Calculated properties

When LiBC in P63/mmc is calculated with DFT-r2SCAN, the atomic volume is 7.6 Å^3/atom.
When LiMnRuBr6 in P312 is calculated with r2SCAN+U+rVV10, the atomic volume is 24.0 Å^3/atom.
We ran DFT-r2SCAN on La6Co13Sb in I4/mcm and found that its atomic volume is 18.9 Å^3/atom.
When VW4GaB2 in I4/mcm is calculated with DFT-r2SCAN, the atomic volume is 12.5 Å^3/atom.